{"formula": "free-standing ZrO2 slab (parent phase: polar orthorhombic Pca21, orientation: (001), cation layers: 8)", "case": "polar axis c, with 2 H2O taken up on each face per 27 Å² cell, faces named by its polarization as cut", "xc": "PBEsol on r2SCAN+rVV10 geometries", "remark": "not checked against measurements; the film left that phase as it relaxed, and what it became depends on the search", "surface excess energy per unit area relative to the parent crystal and gaseous H2O at 0 K, averaged over both sides [J/m²]": -0.275, "E_form from bulk monoclinic P21/c and free molecular H2O at 0 K [meV per cation]": -5.1}
{"formula": "a free-standing (001) film of 6 cation layers cut from tetragonal (P42/nmc) HfO2", "case": "indexed on a 3.6 × 3.6 × 5.2 Å cell, with 1 HCl taken up on each face per 25 Å² cell", "xc": "HSE06 on r2SCAN+rVV10 geometries", "remark": "not checked against measurements; the film left that phase as it relaxed, and what it became depends on the search", "surface excess energy per unit area relative to the parent crystal and gaseous HCl at 0 K, averaged over both sides [J/m²]": 0.049}
{"formula": "vacuum-separated Hf0.5Zr0.5O2 (001) slab containing 6 cation planes and constructed from the tetragonal structure (space group P42/nmc)", "case": "indexed on a 3.6 × 3.6 × 5.2 Å cell, Hf and Zr in alternate planes, with 1 HF taken up on each face per 26 Å² cell", "xc": "one-shot HSE06 on r2SCAN+rVV10 orbitals and geometries", "remark": "not checked against measurements; the film left that phase as it relaxed, and what it became depends on the search", "surface excess energy per unit area relative to the parent crystal and gaseous HF at 0 K, averaged over both sides [J/m²]": -0.236, "E_form from bulk monoclinic P21/c and free molecular HF at 0 K [meV per cation]": 62.5}
{"formula": "free-standing wurtzite (P6_3mc) GaN(0001) slab with 6 cation layers", "case": "2×2 cell, with 4 × (F⁻ added on the positive face and H⁺ added on the negative face) per 35 Å² cell", "xc": "PBEsol on r2SCAN+rVV10 geometries", "remark": "not checked against measurements; the relaxation didn't fully converge; unsure, as the film's gap is nearly or fully closed in r2SCAN+rVV10; includes the effect of the field from its faces' net charge", "surface excess energy per unit area relative to the parent crystal and gaseous HF at 0 K, averaged over both sides [J/m²]": 0.274, "energy with respect to bulk wurtzite (P63mc) and gas-phase HF at 0 K [meV per cation]": 50.1, "E_ads per charge pair put on the faces of the bare film by taking up HF (negative if favourable) [eV]": -3.081}